Simulation summary

compound  space group  case  functional  remark  result
three-coordinated Ge defect (2 × Ge, 1 × O neighbors) near the interface of Ge(001) with SiO₂  -  0.6 Å into the Ge from interface 1, total charge 0, reaction: Ge• + H2 → Ge-H + H  LC-ωPBE  one path at one site in one model; not checked against measurements  reaction energy ΔEr with non-interacting reactants and non-interacting products 1.15 eV
4H-silicon carbide  -  Si antisite on the C site next to Mg replacing Si (Si_C–Mg_Si), 4H polytype, charge +3, Cs symmetry, local vibrational mode: the 4th highest of 4, mostly of atoms other than the defect's Si, in a phonon gap  r2SCAN meta-GGA  -  kinetic energy fraction of the mode localized on a C neighbor at 1.83 Å from the defect Si 0.23; kinetic energy fraction of the mode localized on a C neighbor at 1.82 Å from the defect Si 0.23; kinetic energy fraction of the mode localized on a C neighbor at 1.97 Å from the defect Si 0.13; E_kin(atom)/E_kin(mode) for Si at 2.44 Å from the defect's Si (higher ratio of 2 such atoms) 0.04; fractional contribution to the mode kinetic energy from the lesser contributor of 2 silicon atoms 2.44 Å from the defect's silicon 0.04; kinetic energy fraction of the mode localized on a Mg neighbor at 2.38 Å from the defect Si 0.04
gaseous GeF2I2  -  name: difluorodiiodogermane  G0W0@ωB97X-D3(BJ)//ωB97X-D3(BJ)  -  ionization energy of occupied level 7, counted from the highest, degenerate levels grouped 16.0 eV; ionization energy of occupied level 8, counted from the highest, degenerate levels grouped 16.6 eV; ionization energy of occupied level 9, counted from the highest, degenerate levels grouped 19.0 eV
homogeneous gas-phase protolytic reaction between WBr₅ and CH₃OH producing W(CH₃O)Br₄ and HBr  -  -  PBE0-D3(BJ)//ωB97X-D3(BJ)  the same calculation in ωB97M-V missed its lab check on activation energies; strong spin-orbit coupling is left out  activation enthalpy ΔH‡ at 298 K for the doublet pathway from isolated reactants -6.5 kJ mol⁻¹
Si(111), with one F on each top Si atom  -  etch step Cl2(g) → Cl (on a further Si) + Cl (on a further Si), with the surface's Si-Si and Si-Si parted, and Si-F formed (the first reaction of Cl2 near the Si-Si back bond of (*Si)SiF3; once the site has reacted with 2 F2), 1.15 nm² cell  r2SCAN+rVV10  not checked against measurements; a ligand bridges two atoms, which the equation doesn't show; an adsorbed atom starts beneath the surface  ΔE (separated reactants → product) -0.61 eV
CH₃OH* → CH₃* + OH* on C₂H₅-precovered Ru(0001) (5.9 C₂H₅/nm²)  -  lateral cell area: 1.02 nm²  optB88-vdW//rev-vdW-DF2  the same calculation in rev-vdW-DF2 missed its lab check on clean surfaces' barriers; the program warned about an electronic state; a lower path, on which other bonds change too, may exist; it binds differently on the clean surface  ΔΔE_TS (covered − clean, each vs. gas phase) 0.86 eV
wurtzite AlN  P63mc  Cd on Al's site, charge +1, spin 1, about C1 symmetry, nucleus: Al with 4 N at 1.87 to 1.89 Å, 1.89 Å from the atom with the most spin, the lower in isotropic coupling's size of 2 such  r2SCAN on HSE06 geometries  -  aluminum-27 nuclear quadrupole coupling eQV_zz/h -3.33 MHz; net spin within the atom's Voronoi cell -0.003 electrons
amorphous InGaZnO4 of low density (5.24 g/cm³)  -  O atom (neighbours Ga at 1.83 Å (which has 4 O), Zn at 1.88 Å (3 O), Zn at 1.90 Å (3 O); 3.28 Å from the defect) at an O vacancy (charge 0; the missing O was bonded to 1 In and 2 Zn; nearest metals In at 1.7 Å, Zn at 1.7 Å, Zn at 2.9 Å, Ga at 3.1 Å and Ga at 3.3 Å), 1 eV broadening, energy scale calibrated to ZnO's measured peak  LAK with a full core hole on r2SCAN geometries  not checked against measurements; a learned potential made the glass  O K-edge absorption cross section at the 1st of 2 peaks 1.24 Mb; O K-edge XAS peak cross-section (peak 2 of 2) 0.89 Mb
amorphous Ga-Zn-O with Ga:Zn = 1:1  -  O atom (bonded to 1 Ga and 2 Zn; 1.47 Å from the defect) at interstitial H (charge -1; as a hydroxyl; nearest metals Ga at 2.3 Å, Zn at 2.4 Å, Zn at 2.6 Å, Zn at 2.7 Å and Zn at 2.9 Å)  r2SCAN meta-GGA  such values missed their lab check; a learned potential made the glass; metals trap two of the electrons  NQCC C_Q for ¹⁷O -4.38 MHz; electric field gradient asymmetry parameter 0.73
zinc oxide  #186  wurtzite phase, (0001) biaxial tension, equal in-plane strains, zero stress normal to the plane  HSE06 on r2SCAN geometries  not checked against measurements  ideal biaxial tensile strength (estimated at the r2SCAN strain of maximum stress) 11.4 GPa
clean (111) surface of iridium  -  band of the skeletal bend at N bonded to two C and two Ir (mixed with the rock of CH3 bonded to N; the highest in wavenumber of 3 such; one mode per cell) at the reacting site after the step Ti(NMe2)4 → Ti(NMe2)3* + NMe2*, A_cell = 1.0 nm²  DFT (PBEsol)  not checked against measurements; the product may have lower forms  infrared intensity I⊥ (per cell, field perpendicular to the surface plane) 0.2 km/mol
AlGaSe₂Te in a single α-In₂Se₃-type layer with bottom-up stacking Se, Al, Te, Ga, Se  -  relaxed from a polar start, tetrahedral metal below and octahedral metal above  r2SCAN+rVV10  not checked against measurements; rough, as the gap is nearly or fully closed; the polar form is unstable; another form is lower than the polar one  vertical distance between the topmost and bottommost atoms 6.61 Å; height of the central anion above the average metal height 0.361 Å; perpendicular 2D polarization P⊥ (positive from bottom to top) -11.89 pC/m; electrostatic potential offset of the upper vacuum from the lower vacuum -1.343 V